r²SCAN run on Nd₂CuSn₆ (100) surface (Cmmm) finished: electron work function = 4.0 eV